wurtzite AlN [P63mc], Mg on Al's site next to Mg on Al's site, charge 0, spin 1, about Cs symmetry, nucleus: Al with 4 N at 1.89 to 1.90 Å, 5.76 Å from the atom with the most spin / PBEsol on HSE06 geometries (remark: the isotropic part lacks core polarization) / isotropic ²⁷Al hyperfine coupling a: 1.76 MHz / axial ²⁷Al hyperfine coupling b (A∥ = a + 2b): 0.19 MHz